DFT results

Task: estimate the DFT (r2SCAN) result for interstitial Cl in cubic La2O3 (space group Ia-3) (remark: this charge state isn't settled).
Answer: Bader charge of the Cl atom in charge state +2 0.08 e